Computed values

Task: estimate the DFT-r2SCAN result for cesium selenite (Cs<sub>2</sub>SeO<sub>3</sub>) (space group P-3m1, #164).
Answer: bulk modulus 22 GPa

Task: estimate the DFT-r2SCAN result for Y3SbS6 (space group Cmc21).
Answer: r2SCAN gap without the coupling 1.24 eV

Q: What does r²SCAN+rVV10 give for PaSn<sub>2</sub>Br<sub>8</sub> (space group C2/m, #12)?
A: The nearest neighbours (Sn–Br) is 2.58 Å and the nearest neighbours (Pa–Br) is 2.78 Å.

Task: estimate the DFT-r2SCAN result for RbCoNbS<sub>3</sub> (space group P2<sub>1</sub>/m, #11).
Answer: mean Bader charge (Rb) 0.82 e, mean Bader charge (Co) 0.49 e, mean Bader charge (Nb) 1.82 e and mean Bader charge (S) -1.04 e

Q: What does DFT-r2SCAN give for Mg<sub>6</sub>MnPt<sub>5</sub> (space group Immm, #71)?
A: The site moments (Mn) is 4.05 μB.

Q: What does r²SCAN+U give for BaMnF<sub>5</sub> (space group P2<sub>1</sub>2<sub>1</sub>2<sub>1</sub>, #19)?
A: The magnetisation is 0.47 T.

Q: What does r²SCAN+U give for K2Co(SeO4)2·6H2O (space group P21/c)?
A: The electron effective mass is 0.63 electron masses.

Task: estimate the r²SCAN+rVV10 result for V2Se3 (space group C2/m).
Answer: hole mass (along b) 1.9 m_e, hole mass (at 6° from c) 3.5 m_e and hole mass (at 6° from the normal to the bc plane) 4.4 m_e

Q: What does DFT-r2SCAN give for TiVGaC (space group P-6m2)?
A: The mean interband ε2 from 800 to 2500 nm is 33.

Q: What does DFT-r2SCAN give for tetragonal indium sulfide?
A: The bulk over shear modulus is 2.56, the longitudinal sound speed is 4.39 km/s, the transverse sound speed is 2.23 km/s, the mean sound speed is 2.50 km/s, the Debye temperature is 257 K and the minimum lattice thermal conductivity is 0.59 W/(m K).

Task: estimate the r²SCAN+rVV10 result for CeAg2HgCl8 (space group P2/m).
Answer: mean Bader basin volume (Ag) 19.1 Å³, mean Bader basin volume (Ce) 17.8 Å³, mean Bader basin volume (Hg) 21.3 Å³ and mean Bader basin volume (Cl) 29.2 Å³

Q: What does DFT-r2SCAN give for MgPd<sub>2</sub>Zn (space group P4/mmm, #123)?
A: The mean Bader basin volume (Mg) is 5.2 Å³, the mean Bader basin volume (Pd) is 20.2 Å³ and the mean Bader basin volume (Zn) is 12.9 Å³.

Task: estimate the DFT-r2SCAN result for Ni<sub>4</sub>PtIn (space group F-43m, #216).
Answer: field gradient Vzz (Ni) 0.42 ×10²¹ V/m², field gradient's asymmetry (Ni) 0.00, quadrupole coupling size (Ni) 1.63 MHz, highest NQR line (Ni) 0.815 MHz, field gradient Vzz (Pt) 0.00 ×10²¹ V/m² and field gradient Vzz (In) 0.00 ×10²¹ V/m²

Task: estimate the DFT-r2SCAN result for MgScSe<sub>2</sub> (space group P-3m1, #164).
Answer: unscreened plasma energy of free electrons 3.13 eV, least unscreened plasma energy over polarisations 0.43 eV, lowest plasmon 1.73 eV, width of clear window above plasmon 0.07 eV, sunlight absorbed by an opaque piece 59 % and daylight through a 10 nm film 90 %

Q: What does DFT-r2SCAN give for TiV4W3 (space group P4/mmm)?
A: The formation energy is -0.04 eV per atom.

Q: What does DFT-HSE06 give for La<sub>6</sub>CrO<sub>12</sub> (space group R-3, #148)?
A: The calculated band gap is 2.05 eV.

Q: What does DFT-r2SCAN give for CuAsTe (space group C2/m)?
A: The electrons per atom (filled shells, Cu 3d) is 9.7, the band centre from the Fermi level (filled shells, Cu 3d) is -2.91 eV, the electrons per atom (filled shells, As 4s) is 1.8, the band centre from the Fermi level (filled shells, As 4s) is -10.31 eV, the electrons per atom (filled shells, As 4p) is 3.4 and the band centre from the Fermi level (filled shells, As 4p) is -2.88 eV.

Task: estimate the DFT-r2SCAN result for RbPb2Ta3O10 (space group P4/mmm).
Answer: hole mass (in the ab plane) 0.52 m_e

Task: estimate the DFT-r2SCAN result for PdGa (space group P2<sub>1</sub>3, #198).
Answer: elastic constant (C11) 228 GPa, elastic constant (C12) 108 GPa and elastic constant (C44) 54.4 GPa

Task: estimate the r²SCAN+SOC result for Cs<sub>2</sub>InI<sub>5</sub> (space group I4mm, #107).
Answer: r2SCAN gap with the coupling 1.69 eV

Q: What does DFT-r2SCAN give for HfGe (space group Pnma, #62)?
A: The permittivity at 633 nm (ε1) is 2.4 and the permittivity at 633 nm (ε2) is 20.

Q: What does r²SCAN+rVV10 shifted to the HSE06 gap give for C3H14N2O11S2U (space group P2/c)?
A: The refractive index at long wavelengths is 1.63, the electronic permittivity is 2.67, the refractive index at 589 nm is 1.65, the birefringence at long wavelengths is 0.062, the birefringence at 589 nm is 0.059 and the Abbe number is 45.

Q: What does DFT-r2SCAN give for Ca<sub>2</sub>Pt<sub>3</sub>GaAl<sub>4</sub> (space group P-4m2, #115)?
A: The quadrupole coupling size (Ga) is 19.9 MHz and the highest NQR line (Ga) is 9.95 MHz.

Task: estimate the DFT-r2SCAN result for BaInSn (space group Imm2, #44).
Answer: calculated band gap 0.00 eV

Task: estimate the r²SCAN+rVV10 result for NbMoS<sub>4</sub> (space group Pm, #6).
Answer: hole density of states mass 4.7 m_e, effective density of valence states at 300 K 2.6e+20 per cm³ and distance to the next valence band of its spin 0.07 eV

Task: estimate the DFT-r2SCAN result for Sr<sub>6</sub>Nb<sub>2</sub>O<sub>11</sub> (space group P1, #1).
Answer: volume 15.4 Å³ per atom

Task: estimate the DFT-r2SCAN result for Ni<sub>2</sub>CuAuN (space group P4/mmm, #123).
Answer: resistivity times mean free path along worst axis 24.3 ×10⁻¹⁶ Ω m²

Task: estimate the r²SCAN+U result for CsGaUBr<sub>6</sub> (space group P-31c, #163).
Answer: hole mass (in the ab plane) 3.4 m_e and hole mass (along c) 39 m_e

Task: estimate the DFT-r2SCAN result for Ca2Pd4AgAs3 (space group P-4m2).
Answer: field gradient Vzz (Ca) 0.70 ×10²¹ V/m², field gradient's asymmetry (Ca) 0.43, quadrupole coupling size (Ca) 0.686 MHz, highest NQR line (Ca) 0.144 MHz, field gradient Vzz (Ag) 3.81 ×10²¹ V/m² and field gradient's asymmetry (Ag) 0.00

Task: estimate the DFT-r2SCAN result for Ni<sub>7</sub>In<sub>3</sub> (space group C2/m, #12).
Answer: magnetic moment 0.00 μB per atom

Task: estimate the DFT-r2SCAN result for Co<sub>3</sub>Ru (space group I4/mmm, #139).
Answer: magnetisation 1.74 T and spin polarisation at Fermi level -34 %

Task: estimate the DFT-r2SCAN result for Sc4Pd2ZnGa (space group R-3m).
Answer: interband ε2 (0.5 eV) 37, interband ε2 (0.75 eV) 12, interband ε2 (1 eV) 7.3, interband ε2 (1.25 eV) 7.5, interband ε2 (1.5 eV) 7.7 and interband ε2 (2 eV) 7.8